Relaxed structures from a DFT study of 4H-SiC (P63mc) with O on 6.25% of the C sites (3.0×10²¹ cm⁻³); periodic array of neutral dopants, site beside 4 Si (hexagonal), at the undoped r2SCAN lattice

They can include metastable forms, forms that only their symmetry keeps from distorting, and reference structures, such as a clean host or a free molecule. Many lattices were held, and may come from another functional.

A doped cell (15 C, 1 O and 16 Si atoms), relaxed in r2SCAN on the undoped crystal's lattice:
32
Lattice="6.1556 0 0 -3.0778 5.3309 0 0 0 10.0772" pbc="T T T"
Si 0 0.283 0.004
C 1.562 2.621 1.871
C 4.593 2.621 1.871
C 0 5.269 1.904
Si 0 1.676 2.277
O 3.078 4.833 2.379
Si 3.078 1.723 2.531
Si -1.486 4.28 2.633
Si 1.486 4.28 2.633
C 0 1.689 4.316
C 3.078 1.734 4.42
C -1.505 4.379 4.471
C 1.505 4.379 4.471
Si 1.517 2.598 5.036
Si 4.638 2.598 5.036
Si 3.078 5.285 5.028
Si 0 5.294 5.079
C 0 0.025 6.916
C 3.078 0.002 6.935
C -1.54 2.672 6.927
C 1.54 2.672 6.927
Si 1.551 0.908 7.55
Si 4.604 0.908 7.55
Si 0 3.559 7.559
Si 3.078 3.599 7.567
C 1.596 0.983 9.414
C 4.56 0.983 9.414
C 0 3.589 9.456
C 3.078 3.728 9.498
Si 3.078 0.033 10.063
Si -1.578 2.747 10.065
Si 1.578 2.747 10.065

A doped cell (15 C, 1 O and 16 Si atoms), relaxed in r2SCAN on the undoped crystal's lattice:
32
Lattice="6.1556 0 0 -3.0778 5.3309 0 0 0 10.0772" pbc="T T T"
Si 0.05 0.029 0.02
O 0.15 0.087 1.733
C 3.084 0.067 1.818
C 1.6 2.638 1.818
C 4.578 2.643 1.82
Si 3.088 1.783 2.491
Si 0.012 2.039 2.564
Si -1.306 4.322 2.564
Si 1.121 4.201 2.667
C 0.004 1.765 4.41
C 3.083 1.78 4.398
C 1.536 4.441 4.445
C -1.547 4.452 4.41
Si -1.536 2.667 5.041
Si 3.076 5.33 5.014
Si 3.074 0.01 5.058
Si 1.546 2.658 5.058
C 0.017 0.01 6.906
C 3.092 0.014 6.935
C -1.526 2.673 6.928
C 1.558 2.671 6.935
Si 1.549 0.895 7.554
Si 4.645 0.893 7.556
Si 0.016 3.563 7.554
Si 3.096 3.577 7.556
C 1.565 0.904 9.434
C 0.023 3.567 9.444
C 4.663 0.893 9.452
C 3.105 3.592 9.452
Si 3.108 0.023 10.046
Si -1.526 2.673 10.046
Si 1.574 2.68 10.046

A doped cell (Si16C15O), relaxed in r2SCAN on the undoped crystal's lattice:
{"group": "P3m1", "cell": {"a": 6.156, "c": 10.077}, "sites": [["C", "1a", 0, 0, 0.6858], ["C", "1b", "1/3", "2/3", 0.9378], ["C", "1c", "2/3", "1/3", 0.4371], ["C", "3d", 0.1662, 0.3323, 0.4396], ["C", "3d", 0.3304, 0.1652, 0.9378], ["C", "3d", 0.5004, 0.0007, 0.6886], ["C", "3d", 0.5058, 0.0115, 0.1809], ["O", "1a", 0, 0, 0.1724], ["Si", "1a", 0, 0, 0.0034], ["Si", "1a", 0, 0, 0.498], ["Si", "1b", "1/3", "2/3", 0.7504], ["Si", "1c", "2/3", "1/3", 0.2478], ["Si", "3d", 0.199, 0.3979, 0.2587], ["Si", "3d", 0.3311, 0.1656, 0.7504], ["Si", "3d", 0.5005, 0.0011, 0.5022], ["Si", "3d", 0.5011, 0.0021, 0.9973]]}

A doped cell (15 C, 1 O and 16 Si atoms), relaxed in r2SCAN on the undoped crystal's lattice:
32
Lattice="6.1556 0 0 -3.0778 5.3309 0 0 0 10.0772" pbc="T T T"
C -1.509 2.683 1.844
C 0.047 0.027 1.864
C 3.132 0.013 1.898
C 1.577 2.706 1.898
Si 0.027 1.812 2.481
Si 3.119 1.801 2.495
Si -1.495 4.448 2.481
Si 1.611 4.484 2.512
O 1.766 4.574 4.214
C -0.039 1.793 4.35
C 3.142 1.814 4.354
C -1.545 4.401 4.35
Si 0.067 0.039 5
Si -1.524 2.674 5.016
Si 2.678 0.228 5.204
Si 1.537 2.205 5.204
C -1.531 2.67 6.907
C 3.048 5.314 6.892
C 1.538 2.69 6.98
C 0.021 5.318 6.98
Si 1.531 0.884 7.521
Si 4.625 0.887 7.548
Si 3.081 3.562 7.548
Si 0.007 3.558 7.566
C 4.64 0.9 9.437
C 3.099 3.568 9.437
C 1.557 0.899 9.454
C 0.018 3.564 9.45
Si 0.027 0.015 10.059
Si 3.102 0.011 10.067
Si -1.52 2.677 10.051
Si 1.561 2.681 10.067
